Formula  Theory  Remark  Result
Fm-3m Co(100) on Fm-3m NaCl(100)  r2SCAN+rVV10  this method failed a lab check: work of separation  work of separation 0.421 J/m²
hexagonal terbium (0001) covered by rhombohedral PdCoO2 (01-12)  r2SCAN+rVV10  -  work of separation 4.78 J/m²; shortest distance across 2.14 Å; contact potential 1.63 eV
PuBr3-type dysprosium chloride (001) covered by cubic sodium chloride (100)  r2SCAN+rVV10  -  work of separation 0.143 J/m²; shortest distance across 3.13 Å; interface dipole 0.0364 eV
rhombohedral Ba3W2O9 (01-12) covered by tetragonal AlInAs2 (100) [zincblende (110)]  r2SCAN+rVV10  -  work of separation 0.804 J/m²; shortest distance across 1.86 Å; interface dipole 1.89 eV
cubic sodium chloride (100) covered by orthorhombic LaRh (010), fit 2  r2SCAN+rVV10  this method failed a lab check: work of separation  work of separation 0.299 J/m²
Fm-3m NaBr(110) on R-3m NaErS2(10-14)  r2SCAN+rVV10  -  work of separation 0.381 J/m²; shortest distance across 2.99 Å; interface dipole -0.321 eV
Fm-3m TiC(100) on P-3m1 HfTe2(0001)  r2SCAN+rVV10  -  work of separation 0.426 J/m²; shortest distance across 3.18 Å; contact potential -0.296 eV
tetragonal potassium tetrachloropalladate(II) (201) covered by cubic lithium chloride (100), fit 2  r2SCAN+rVV10  -  work of separation 0.233 J/m²; shortest distance across 2.49 Å; interface dipole 0.426 eV
cubic boron phosphide (110) covered by rhombohedral HgIn (11-20), fit 2  r2SCAN+rVV10  this method failed a lab check: work of separation  work of separation 1.41 J/m²
I41/amd YVO4(100) on I41/amd CaCrO4(100)  r2SCAN+rVV10  -  work of separation 1.24 J/m²; shortest distance across 2.31 Å; interface dipole 0.451 eV
hexagonal potassium phosphide (0001) covered by α-Li2O (111)  r2SCAN+rVV10  -  work of separation 0.314 J/m²; shortest distance across 2.55 Å; interface dipole 0.0589 eV
ruthenium (0001)–N-terminated tantalum nitride (11−21) (ε-TaN structure) interface  r2SCAN+rVV10  -  work of separation 3.43 J/m²; work of adhesion (at most twice the metal's surface energy) 3.43 J/m²; contact angle 86.8 degrees; spacing 1.29 Å
Pnma CaZrO3(100) on Pm-3m TlBr(110)  r2SCAN+rVV10  -  work of separation 0.887 J/m²; shortest distance across 2.55 Å; interface dipole 0.0797 eV
cubic gallium phosphide (110) covered by cubic titanium nitride (100)  r2SCAN+rVV10  this method failed a lab check: work of separation  work of separation 0.897 J/m²
cubic calcium sulfide (100) covered by B2 TbZn (100)  r2SCAN+rVV10  this method failed a lab check: work of separation  work of separation 0.940 J/m²
Fm-3m LiF(100) on F-43m TiNiSn(100)  r2SCAN+rVV10  -  work of separation 0.417 J/m²; shortest distance across 2.09 Å; interface dipole -1.32 eV